Computed values

| crystal | symmetry | system | functional | remark | result |
|---|---|---|---|---|---|
| IGZO | P2/m, No. 10 | vacancy-vacancy pair (V_{O}–V_{Zn}), with its cations ordered, on the O site with 2 Ga + 2 Zn neighbours at a mean 1.99 Å, net spin 0 μB at charge +2 and 1 μB at charge +1, in a metastable form at charge +1 | r2SCAN meta-GGA | one charge is never the lowest (negative U); one charge would lose its carrier to a band; this method missed its lab check | ε(+2/+1) − Ev 1.89 eV; Ec − ε(+2/+1) -0.10 eV |
| Hf-alloyed SrTiO3 perovskite with 1 Hf on the Ti sublattice per 4 formula units | - | (110) film clamped to the lattice of SrRuO3, space group P1 | HSE06 on r²SCAN+rVV10 geometries | not checked against measurements; for one orientation of the dopants | calculated band gap Eg 3.79 eV |
| H abstraction from adsorbed SiH3OC(CH3)(CHC(CH3)(O)), giving SiH2OC(CH3)(CHC(CH3)(O))* + H*, on Ir(211) | - | - | optB88-vdW//rev-vdW-DF2 | not checked against measurements; a lower, chelated state may have been missed; a pose with a barely broken bond is lower | surface reaction energy ΔE, each adsorbate in its own cell -1.59 eV |
| reaction Rh(chd)* → Rh* + chd* on Rh(211) | - | chd: 1,3-cyclohexadiene | harmonic transition-state theory on r²SCAN+rVV10//rev-vdW-DF2 | the same calculation in rev-vdW-DF2 missed its lab check on barriers; the slab's lower magnetic state isn't used | log10 kf(200 °C) in s⁻¹ 5.2; log10 kf(300 °C) in s⁻¹ 6.4; log10 kf(400 °C) in s⁻¹ 7.3; log10 kb (s⁻¹ per site, unit coverages) at 300 °C 6.2 |
| a-Si3N4 surface bearing 4.3 NH2 groups and 4.3 NH groups per nm² | - | reaction NH2* + Hhfac → hfac* + NH3 (Hhfac = hexafluoroacetylacetone (enol)), 1.16 nm² cell, gas at 10 Pa | transition-state theory on HSE06-D3(BJ)//r²SCAN+rVV10 | r2SCAN+rVV10 missed its lab check on sticking probabilities; a lower path may exist; its edge-sharing tetrahedra may be unusually reactive; one patch of a glass that a learned potential made; the slab has a lower form | activation energy for reaction out of the adsorbed state from the Arrhenius equation at 250 °C 0.80 eV; log10 of the rate constant from the adsorbed state in s⁻¹ at 250 °C 5.1; log10(k_rev/s⁻¹) at 250 °C 4.1; log10 of the reaction probability per surface collision at 250 °C -6.8 |
| amorphous mixed oxide of indium, gallium and zinc in the atomic proportions 3:1:1 | - | O atom (of a hydroxyl; neighbours Ga at 2.15 Å (which has 5 O), In at 2.16 Å (5 O); H at 0.967 Å; 0.97 Å from the defect) at interstitial H (charge +1; as a hydroxyl; nearest metals Ga at 2.6 Å, In at 2.6 Å, In at 2.6 Å, In at 3.0 Å and Zn at 3.2 Å) | LAK ΔSCF on r²SCAN geometries | a learned potential made the glass; without the cell's charged background, about 0.2 eV higher per unit of positive charge | O 1s core-level binding energy shift relative to the O average in the defect-free film 2.13 eV |
| α-tellurium dioxide | P41212, No. 92 | substitutional W on the Te site | HSE06 hybrid DFT | spin-orbit coupling matters here, and is left out; less sure for a partly filled d or f shell; the host's gap may be too narrow | ε(+2/0) − Ev 1.99 eV; Ec − ε(+2/0) 2.22 eV |
| the reaction (CH3)3CNH2* → (CH3)3CNH* + H* on Mo/N-terminated β-Mo2N(001) | - | - | RPBE//rev-vdW-DF2 | - | activation energy from the adsorbed reactant 1.24 eV; ETS − E(gas-phase reactant) 0.78 eV |
| clean (110) facet of W | - | bis(ethylbenzene)molybdenum adsorbed on a full inhibitor layer of (dimethylamino)trimethylsilane (bound by SiMe3(NMe2) → SiC5H14N* + ½ H2; 2.0 per nm²), 1.48 nm² cell | transition-state theory on rev-vdW-DF2//r²SCAN+rVV10 | not checked against measurements; a structure isn't fully relaxed; with estimated vibrations | Arrhenius activation energy of molecular desorption at 250 °C 0.57 eV; log10 of the molecular desorption rate constant in s⁻¹ at 150 °C 11.7; log10 of the molecular desorption rate constant in s⁻¹ at 250 °C 13.0 |
| the gas-phase dissociative electron attachment e⁻ + BHFCl → BFCl⁻ + H | - | - | CCSD(T)//ωB97X-D3(BJ) | not checked against measurements | thermochemical reaction threshold ΔE(0 K) 3.11 eV |
| wurtzite GaN alloyed with In at 33.3% of the cation sites | - | (0001) film at +1% biaxial strain, one quasi-random Ga32In16N48 cell, single domain | r²SCAN+rVV10 | this method missed its lab check | d33,f (clamped film, out-of-plane) 3.63 pm/V |
| titanium disilicide | Fddd, No. 70 | Li diffusion via vacancies, on Si's site, paired with a vacancy of Si, axes a < b < c, rich limits set by the pure elements or spontaneous vacancies, ignoring other compounds | r2SCAN meta-GGA | this method missed its lab check; diffusion in real samples may be far faster | Q with thermal equilibrium vacancies (Ti-rich limit) 2.30 eV; Q with thermal equilibrium vacancies (Si-rich limit) 3.09 eV |
| zinc-blende ZnSe | F-43m | interstitial F | DD-RSH-CAM | a lower state may be missing; this method missed its lab check | ε(+1/-1) − Ev 0.61 eV; Ec − ε(+1/-1) 2.47 eV |
| ruthenium aluminide | Pm-3m, No. 221 | freestanding 1.9-nm-thick (110)-oriented thin film, 9 atomic layers, with 7.9 F atoms/nm² adsorbed in an ordered layer on the top face, 300 K, current along [001] | RPBE on rescaled r²SCAN geometries | not checked against measurements | ballistic conductance per unit width at E − EF = -0.2 eV 28.7 G₀/nm; ballistic conductance per unit width at E − EF = -0.1 eV 28.4 G₀/nm; ballistic conductance per unit width at E − EF = +0.1 eV 26.3 G₀/nm; ballistic conductance per unit width at E − EF = +0.2 eV 22.5 G₀/nm |
| H-precovered 4H-SiC(000-1) surface with bilayer steps, bare only where the reaction needs open sites | - | reaction SiHCl3(g) → SiCl3* + H* (dissociative adsorption; SiCl3 goes to the C atom and H to the Si atom) at an atom of a step's edge and a top atom bonded to it (bare Si and bare C), 2.62 nm² cell | transition-state theory on HSE06-D3(BJ)//r²SCAN+rVV10 | r2SCAN+rVV10 missed its lab check on barriers | log10 of the number of barrier crossings per second per free site from the gas at 1 Torr, 1100 °C 2.9; log10 of the number of barrier crossings per second per free site from the gas at 1 Torr, 1350 °C 2.8; log10 of the number of barrier crossings per second per free site from the gas at 1 Torr, 1600 °C 2.7; log₁₀ of the first-order rate constant for reaction from the adsorbed state, in s⁻¹, at 1100 °C 11.4; log₁₀ of the first-order rate constant for reaction from the adsorbed state, in s⁻¹, at 1350 °C 11.5; log₁₀ of the first-order rate constant for reaction from the adsorbed state, in s⁻¹, at 1600 °C 11.6 |
| clean NiSi(010) (Pnma setting, b the shortest axis) | - | Al atom (bonded to 2 C and Cl, and to 2 Ni of the surface) of intact adsorbed AlMe2Cl, coverage 0.89 per nm² | PBEsol ΔSCF on r²SCAN+rVV10 geometries | its lab check passed, but had no case like this; the thin slab distorts; the surface is metastable, as it has a lower form; its calibration, in a metal, may not carry over; at best metastable, as a reacted form is lower | Al 2p3/2 BE (vs. EF, one-point calibration to experiment) 73.16 eV |
| (41-52) twin boundary in A3 Ru | - | - | r2SCAN meta-GGA | - | radius of the largest empty sphere, measured to the nearest atom center 2.28 Å |
| the gas-phase reaction Al(CH3CH(CH2)CH3)2(N(CH3)2) → AlH(CH3CH(CH2)CH3)(N(CH3)2) + CH3C(CH2)CH3 | - | - | r²SCAN-D4//PBE0-D3(BJ) | the same calculation in ωB97M-V missed its lab check | molar enthalpy of reaction at 298 K 104.2 kJ mol⁻¹ |
| gas-phase reaction HfEt(NMe2)3 → HfEt(NMe2)2 + NMe2 | - | - | a collision-limit estimate on CCSD(T)//PBE0-D3(BJ) | not checked against measurements | common logarithm of an upper bound on the high-pressure-limit rate constant in s⁻¹ at 200 °C -25.6; common logarithm of an upper bound on the high-pressure-limit rate constant in s⁻¹ at 300 °C -17.6; common logarithm of an upper bound on the high-pressure-limit rate constant in s⁻¹ at 400 °C -12.1 |
| Pt(cyclo[CCHCHCHCH])(CH3)3 adsorbed on Si-terminated PtSi(011) (axes b < a < c) | - | - | optB88-vdW//rev-vdW-DF2 | the same calculation in rev-vdW-DF2 missed its lab check | formation energy relative to Pt(s), CH4(g) and H2(g) 7.41 eV |
| amorphous Ga-Zn-O with Ga:Zn = 1:1 | - | O atom (bonded to 2 Ga and 1 Zn; 3.69 Å from the defect) at interstitial H (charge -1; as H on metal; nearest metals Zn at 1.6 Å, Ga at 2.2 Å, Ga at 2.4 Å, Ga at 2.9 Å and Ga at 3.0 Å) | r2SCAN meta-GGA | not checked against measurements; a learned potential made the glass; usually not the lowest form at this charge; without the cell's charged background, about 0.2 eV higher per unit of positive charge; with the core hole its sign may differ | O 1s binding energy shift without final-state effects, relative to the O average in the defect-free film -0.32 eV; initial-state O 1s core-level shift (CLS) from the same atom's binding energy in the pristine structure 0.06 eV |
| Cl-passivated Si(111) surface with one Cl bonded to each top-layer Si | - | band of the Si-Cl stretch of Cl bonded to Si (mixed with the motion of the slab's own bonds; one mode per cell), 1.2 nm² cell | r²SCAN+rVV10 | not checked against measurements; this method's intensities are noisy on Si and Ge, and weak ones by twofold or more | IR band intensity per simulation cell (electric field along the surface normal) 79 km/mol |
| O vacancy occupied by a single H atom in amorphous In-Ga-Zn-O (In:Ga:Zn = 10:1:1) | - | mean over sites | HSE06 + transition-state theory with r²SCAN prefactors | a learned potential made the glass; not checked against measurements; in r2SCAN it would probably ionise first at some sites | log10 rate constant (s⁻¹) at 100 °C for M–H → M′–H transfer over the lowest barrier, q = +1 -8.5; log10 rate constant (s⁻¹) at 250 °C for M–H → M′–H transfer over the lowest barrier, q = +1 -2.2; log10 rate constant (s⁻¹) at 400 °C for M–H → M′–H transfer over the lowest barrier, q = +1 1.2 |
| gas-phase dissociative electron attachment e⁻ + Sn(O)Me2 → SnMe2⁻ + O | - | - | PBE0-D3(BJ)//ωB97X-D3(BJ) | not checked against measurements | thermochemical reaction threshold ΔE(0 K) 2.76 eV |
| amorphous In-Ga-Zn oxide (In:Ga:Zn = 4:2:3) | - | O atom (bonded to 2 In, 1 Ga and 1 Zn; 3.52 Å from the defect) at interstitial H (charge -1; as a hydroxyl; nearest metals Ga at 2.2 Å, Zn at 2.2 Å, Ga at 2.5 Å, Zn at 2.6 Å and In at 3.1 Å) | HSE06 on r²SCAN geometries | such values missed their lab check; a learned potential made the glass; metals trap two of the electrons, and in HSE06 such forms are almost never as stable as charge +1; includes a lasting rearrangement of the glass | ¹⁷O QCC (C_Q) 2.60 MHz |
| Ru(NH3)(H2O)5³⁺ (aq) | - | octahedral, doublet | B3LYP-D4/C-PCM with no outer waters | - | Ru–NH3 bond length 2.078 Å; shortest ruthenium–water bond length 2.031 Å; longest Ru–O(aqua) distance 2.131 Å |
| process e⁻ + RuCl3(OH) → RuCl3 + OH⁻ (dissociative attachment, gas phase) | - | - | PBE0-D3(BJ)//ωB97X-D3(BJ) | not checked against measurements | thermochemical reaction threshold ΔE(0 K) 0.93 eV |
| entrance-channel complex of the gas-phase Nb(CH3)3Cl2 + AlCl3 → Nb(CH3)2Cl3 + Al(CH3)Cl2 exchange reaction | - | singlet | PW6B95-D3(BJ)//ωB97X-D3(BJ) | not checked against measurements | enthalpy relative to the separated reactants at 298 K -77.8 kJ mol⁻¹ |
| In2O3 with an amorphous structure | - | O atom (bonded to 4 In; 3.62 Å from the defect) at interstitial H (charge +1; as a hydroxyl; nearest metals In at 2.6 Å, In at 2.6 Å, In at 2.8 Å, In at 2.8 Å and In at 3.5 Å) | r2SCAN meta-GGA | not checked against measurements; a learned potential made the glass; without the cell's charged background, about 0.2 eV higher per unit of positive charge; with the core hole its sign may differ | O 1s binding energy shift without final-state effects, relative to the O average in the defect-free film 0.29 eV; initial-state O 1s core-level shift (CLS) from the same atom's binding energy in the pristine structure 0.07 eV |
| amorphous SiO2 with 4.1 OH per nm² | - | reaction O-[C5H15N2Si]* + MoO2Cl2 → O-MoOCl2(O[C5H15N2Si])* at a full inhibitor layer of tris(dimethylamino)(methyl)silane (bound by SiMe(NMe2)3 + H* → SiC5H15N2* + C2H7N; 1.4 per nm²), 1.45 nm² cell | rev-vdW-DF2//r²SCAN+rVV10 | not checked against measurements; a higher saddle may lie on the way; an unconfirmed saddle; one patch of a glass that a learned potential made; other bonds change too; the slab has a lower form | transition-state energy referenced to the reactants at infinite separation 0.11 eV; energy barrier with respect to the adsorbed state 0.60 eV |
| reaction Ni(iPr-amd)2* → Ni(CH3CH(CH2)NC(CH3)NCH(CH3)CH3)(iPr-amd)* + H* on Al/Ni-terminated NiAl(110) precovered with 21.9 Ni per nm² | - | 1.64 nm² cell, iPr-amd: N,N'-diisopropylacetamidinate | harmonic transition-state theory on RPBE//rev-vdW-DF2 | the barrier may be far too high, as the path may not begin at the reactant's lowest pose; may be too fast, as any rise to the separated fragments isn't counted | log₁₀ of the surface reaction probability per collision from the gas phase at 300 °C -15.3 |
| near-interfacial V_O in model 2 of an amorphous SiO2/InGaZnO4 bilayer, both layers amorphous | - | 4.4 Å into the amorphous SiO2 from interface 2, at a site bonded to 2 Si | HSE06 hybrid DFT | one site in one model; this method missed its lab check; includes rebonding | 1D configuration coordinate offset ΔQ, charge states +2/0 16.8 amu^½ Å |